With r2SCAN+U, we obtain for FeTcF₆ (P-1) an avg. spin mag. moment per Fe (own + induced) of 4 μ_B and an avg. spin mag. moment per Tc (own + induced) of 3 μ_B.
With DFT-r2SCAN, we obtain for W2Cr3Mn (R-3m) (remark: With all its spins parallel, the crystal lies 2.4 meV per spin above this order in r2SCAN, which is far more than in the model. So its spins don't follow the model, and none of these values can be relied on) an avg. spin mag. moment per Mn (own + induced) of 3.18 μ_B.
With r2SCAN+U+rVV10, we obtain for Cr₃SeI₆Br (P3m1) an avg. spin mag. moment per Cr (own + induced) of 3 μ_B.
Calculations on BaGd₂Si₃O₁₀ (P2₁/m) with DFT-r2SCAN yield an avg. spin mag. moment per Gd (own + induced) of 7 μ_B.
Calculations on LiTl2MnF6 (I4/mmm) with r2SCAN+U yield an avg. spin mag. moment per Mn (own + induced) of 4 μ_B.
Calculations on C₃H₁₅Cl₃MnNO₃P (P2₁) with r2SCAN+rVV10 yield an avg. spin mag. moment per Mn (own + induced) of 5 μ_B.
Calculations on NbV₂Sn (P4/mmm) with DFT-r2SCAN (remark: With all its spins parallel, the crystal lies 89 meV per spin above this order in r2SCAN, which is far more than in the model. So its spins don't follow the model, and none of these values can be relied on) yield an avg. spin mag. moment per V (own + induced) of 1.56 μ_B.
Calculations on V₆RhSn (Pm-3) with DFT-r2SCAN (remark: With all its spins parallel, the crystal lies 2.4 meV per spin above this order in r2SCAN, which is far less than in the model. So its spins don't follow the model, and none of these values can be relied on) yield an avg. spin mag. moment per V (own + induced) of 0.60 μ_B.
Calculations on C₅H₉Cl₄FeN₂ (P2₁) with r2SCAN+rVV10 yield an avg. spin mag. moment per Fe (own + induced) of 5 μ_B.
Calculations on NiMnI₄ (R-3m) with r2SCAN+U+rVV10 yield an avg. spin mag. moment per Ni (own + induced) of 2 μ_B and an avg. spin mag. moment per Mn (own + induced) of 5 μ_B.